Simulation summary

| Crystal | Theory | Remark | Reaction enthalpy at 298 K [kJ/mol] |
|---|---|---|---|
| gas-phase reaction AsH2(OSiMe3) → AsH + SiMe3(OH) | r²SCAN-D4//PBE0-D3(BJ) | not checked against measurements | 132.5 |